Calculated properties

a-In–Ga–Zn–O with cation ratio In:Ga:Zn = 4:1:1, O atom (bonded to 4 In at 2.16 to 2.19 Å), defect-free, quenched sample 1 / HSE06 on r2SCAN geometries (remark: such values missed their lab check; a learned potential made the glass) / quadrupole coupling C_Q of ¹⁷O -0.81 MHz
In-Zn-O in the amorphous phase (In:Zn at. ratio 1:1), O atom (bonded to 2 In and 2 Zn; 2.94 Å from the defect) at interstitial H (charge -1; as a hydroxyl; nearest metals Zn at 2.4 Å, Zn at 2.4 Å, Zn at 2.5 Å, In at 2.7 Å and In at 3.0 Å) / r2SCAN (remark: such values missed their lab check; a learned potential made the glass; it may ionize in a larger cell; metals trap two of the electrons, and in HSE06 such forms are almost never as stable as charge +1) / quadrupole coupling C_Q of ¹⁷O 3.52 MHz / field-gradient asymmetry η 0.19